First-principles data

According to r2SCAN+rVV10 with HSE06 band edges, S on Cd's site in Cd4Te3S (Pmn21) (site 2a at 0 0.83 0.46, in the growth that favours it most) (remark: further charges may be stable) has a formation energy ΔE_f with the Fermi level at the center of the bandgap of 2.30 eV.

At the r2SCAN level, tetragonal YPt2B2C (yttrium platinum borocarbide) (I4/mmm) shows a nearest-neighbour bond length d(B–C) of 1.47 Å, a nearest-neighbour bond length d(Pt–B) of 2.25 Å and a nearest-neighbour bond length d(Y–C) of 2.67 Å.